Computed values

Formula	Symmetry	Functional	Remark	Formation energy per atom [eV atom⁻¹]	experiment
CsHF2	R-3m	RPA@r2SCAN	-	-2.33	CsHF2 (I4/mcm): formation enthalpy = -923.8 kJ/mol (single crystal, 298 K)
CdMg2Zn2STe4	Cm, No. 8	AM05	doubtful: it includes the strain energy of another functional's geometry	-0.61	-
Tl3IBr2	Immm, No. 71	SevenNet-l3i5 (machine-learned potential)	-	-0.89	-
InGa3BAs5	Cm, No. 8	PET-MAD-S 1.6 (machine-learned potential)	-	-0.26	-